DFT results

amorphous InGaZnO4 (cooled at 270 K/ps), In atom (neighbours O at 2.05, 2.11, 2.12, 2.12 and 2.32 Å; nearest metal Zn at 3.23 Å; 2.29 Å from the defect) at an O vacancy (charge +1; the missing O was bonded to 3 In and 1 Ga; nearest metals In at 2.1 Å, In at 2.3 Å, Ga at 2.7 Å, In at 2.8 Å and In at 3.6 Å); HSE06 on r²SCAN geometries (remark: not checked against measurements; a learned potential made the glass; it may ionize in a larger cell; this method's Ga and In couplings were 30 to 70% too small in two measured radicals; the isotropic part lacks core polarization; this form is never the stable one in HSE06); ¹¹⁵In isotropic hyperfine coupling constant: 123 MHz; smallest-magnitude principal value of the ¹¹⁵In hyperfine tensor: 116 MHz; intermediate-magnitude principal value of the ¹¹⁵In hyperfine tensor: 117 MHz; ¹¹⁵In hyperfine interaction along the principal axis of strongest coupling: 136 MHz